First-principles data

| compound | space group | theory | remark | result |
|---|---|---|---|---|
| BaBi₂Te₄ | #63 | r2SCAN+rVV10 | - | electrons per atom (filled shells, Ba 5p) 6.0; band centre from the valence band top (filled shells, Ba 5p) -13.06 eV; electrons per atom (filled shells, Bi 6s) 2.0; band centre from the valence band top (filled shells, Bi 6s) -10.59 eV; electrons per atom (filled shells, Bi 6p) 2.5; electrons per atom (filled shells, Te 5s) 1.8 |
| SrPd₂InSn | #11 | r2SCAN meta-GGA | - | volume 23.4 Å³/atom |
| Mg₁₄HfAl | #38 | r2SCAN meta-GGA | - | absorption of a small sphere in water (400 to 700 nm) 9.6 μm²/μm³; absorption of a small sphere in water (700 to 1350 nm) 2.2 μm²/μm³ |
| Nd2O3 | Ia-3 | r2SCAN meta-GGA | - | mean Bader charge (Nd) 2.16 e; mean Bader charge (O) -1.44 e |
| ZnGaON | #29 | r2SCAN meta-GGA | - | field gradient Vzz (N) -0.74 ×10²¹ V/m²; field gradient's asymmetry (N) 0.09; quadrupole coupling size (N) 0.364 MHz; highest NQR line (N) 0.281 MHz |
| La₂Pd₆BSb | #166 | r2SCAN meta-GGA | - | mean interband ε2 from 800 to 2500 nm 30 |
| NiIrTeO6 | P-31c | r2SCAN+U | - | volume 11.1 Å³/atom |
| LaScS₂ | #166 | r2SCAN meta-GGA | - | mean Bader charge (La) 1.42 e; mean Bader charge (Sc) 1.70 e; mean Bader charge (S) -1.56 e |
| Zr3GeN | Cmcm | r2SCAN meta-GGA | - | nearest neighbours (Zr–N) 2.26 Å; nearest neighbours (Zr–Ge) 2.74 Å |
| AgMnOTe | #129 | r2SCAN meta-GGA | metallic, and in good metals electrons carry most of the heat | bulk over shear modulus 2.90; longitudinal sound speed 3.93 km/s; transverse sound speed 1.91 km/s; mean sound speed 2.14 km/s; Debye temperature 236 K; minimum lattice thermal conductivity 0.59 W/(m K) |
| RbGe₂VCl₈ | #2 | r2SCAN+U+rVV10 | - | hole mass (at 14° from the normal to the bc plane) 1.5 m_e; hole mass (at 14° from b) 2.5 m_e |
| C₁₀H₆N₆O₃ | #2 | r2SCAN+rVV10 | - | elastic constant (C24) 3.6 GPa; elastic constant (C25) 1.0 GPa; elastic constant (C26) 4.7 GPa; elastic constant (C34) 4.0 GPa; elastic constant (C35) -1.2 GPa; elastic constant (C36) 0.5 GPa |